formula; space group; system; experimental value; functional; remark; mean electron mass [m_e]
AuCl₄Tl; C2/m, No. 12; at the lattice parameters of AuTlBr₄; -; DFT (LDA); doubtful; 1.35
CsNaP₂Zn₂; P4mm, No. 99; -; -; DFT-PBEsol; -; 0.17
Kr; P63/mmc; at 2 GPa; Kr (solid, Fm-3m) at ambient pressure: electron mass 0.5 m_e (from Wannier series of methyl iodide impurity, impurity absorption spectra); LDA (VWN); -; 0.40
C₅H₁₂Cl₂N₂Pd; P2₁2₁2₁, No. 19; P = 3 GPa; -; r2SCAN+rVV10; doubtful; 5.03
tin disulfide; P2₁/c, No. 14; -; -; DFT-r2SCAN; -; 0.34
AgAlO₅Sc₂; P3m1, No. 156; -; -; DFT-r2SCAN; -; 0.62
C₁₃H₁₀N₄Te₅; C2, No. 5; +1.5% isotropic strain within the (010) plane; -; r2SCAN+D3(BJ); doubtful; 4.83
Cd₄O₈SiSn; P2/m, No. 10; -; -; SOGGA11; -; 0.21
BNH2; P43212; at 1 GPa; -; rVV10; -; 1.44
Hf₂SSe₅Sn; P3m1, No. 156; +2% (0001) biaxial strain, out-of-plane dimension fixed; -; MGGAC; -; 0.50
pyrite-type platinum pernitride; -; -0.5% isotropic strain within the (111) plane; -; DFT-HSE06; -; 0.67
CH₄N₂Te; Pnma, No. 62; -; -; OFR2; -; 1.23
C₆H₆TlIO₂; P1̄, No. 2; at the lattice parameters of C₆H₆AlIO₂; -; HSE03; -; 0.93
ordered Zr₀.₇₅Ti₀.₂₅O₂; Pmm2, No. 25; -; -; TPSS; doubtful; 2.60
HfSSe₅Sn₂; Cm, No. 8; -; -; r2SCAN+rVV10; -; 0.84
Bi₂GeTe₄; R3̄m, No. 166; +2% isotropic strain within the (101̄0) plane; -; rVV10; doubtful; 0.13
ordered Hf₀.₂₅Ti₀.₇₅O₂; Immm, No. 71; ε_[100] = +1.6%, uniaxial; -; DFT-HSE06; -; 1.02
C₆H₉InF₃NO; P2₁/c, No. 14; -; -; DFT (LDA); doubtful; 6.43
methane; I4̄3m, No. 217; P = 1 GPa; -; DFT-r2SCAN; -; 0.61
SbB4N5; I-4; -; -; DFT-PBEsol; doubtful: the gap is so narrow that the bands may be inverted; 0.55
gold(III) chloride; P2₁/c, No. 14; +3% (001) biaxial strain, out-of-plane dimension fixed; -; r2SCAN+D3(BJ); -; 2.26
CS2; Cmce; at 0.5 GPa; -; DFT (LDA); doubtful: it relaxed to a cell whose proportions differ from the given one's by over 8%; 0.54
sodium uranate(V); Pm3̄m, No. 221; -; -; PBEsol+U; -; 1.59
BiGe₂NbO₆; R3, No. 146; -; -; DFT-HSE06; -; 1.63
HfO₆PtSr₂; Fm3̄m, No. 225; P = 10 GPa; -; LAK; doubtful; 0.44
Ag₂CdSe₄Si; I4̄2m, No. 121; -; -; DFT-r2SCAN; -; 0.12
Br₃I; P1̄, No. 2; at the lattice parameters of ICl₃; -; vdW-DF-cx; doubtful; 0.34
CdNaRbTe₂; Cm, No. 8; -; -; BLYP; -; 0.18
Cd2Pb4I11Br; Pm; -; -; DFT (LDA); doubtful; 0.69
C₆H₄F₄Br₂Bi₂; P1̄, No. 2; -; -; r2SCAN+D3(BJ); -; 1.51
C₁₂H₁₂N₂Te₂; P1̄, No. 2; -; -; r2SCAN+D3(BJ); -; 1.24
CsCrTeO6; P312; at 5 GPa; -; mTASK; -; 3.02